When wurtzite AlN with substitutional Be (8.33% of cations) and substitutional O (8.33% of anions) (fully relaxed, one Al₄₄Be₄N₄₄O₄ SQS, uniform switching through the layered hexagonal (P6_3/mmc) structure) is calculated with PBEsol (remark: the same calculation in r2SCAN+rVV10 missed its lab check; real films switch at far lower fields), the Ec,int from the path's maximum slope, forward direction is 26.4 MV/cm and the Ec,int from the path's maximum slope, backward direction is 25.8 MV/cm. We ran PBE0-D3(BJ)//ωB97X-D3(BJ) on the gas-phase dissociative electron attachment e⁻ + SnMe3(OCH2CF3) → SnMe3⁻ + OCH2CF3 (remark: not checked against measurements) and found that its Eth (thermochemical, 0 K) is 2.08 eV.